DFT results

Within r²SCAN-D4//PBE0-D3(BJ), the gas-phase reaction Sn(NEt2)4 → Sn(NHEt)(NEt2)3 + C2H4 (remark: not checked against measurements) is found to have a one-step activation enthalpy at 298 K of 245.9 kJ/mol.

the gas-phase ion-pair formation e⁻ + NbCl4(SMe) → NbCl3(SMe)⁺ + Cl⁻ + e⁻ was studied in ωB97M-V//ωB97X-D3(BJ) (remark: not checked against measurements), where its 0 K thermochemical limit for the reaction equals 6.82 eV.

Within r2SCAN, interstitial O in amorphous In-Ga-Zn-O with an In:Ga:Zn atomic ratio of 3:2:1 (defect charge state -1, O forming bonds of 2.04 Å with Zn and of 2.14 and 2.18 Å with In) (remark: a learned potential made the glass) is found to have an AIM charge q(O) of that atom of -1.07 e.

C₂H₆ on Si₀.₅Ge₀.₅(100) with Si–OH and Ge–H on every dimer, arranged on alternate sides of the row (0.82 intact molecules per nm²) was studied in r²SCAN+rVV10 (remark: one random arrangement of the alloy), where its minimum nonbonded C(ads)···H(surf) distance equals 2.33 Å, its largest adsorption-induced change in C-H bond length equals 0.005 Å and its largest C-C bond length change upon adsorption equals -0.001 Å.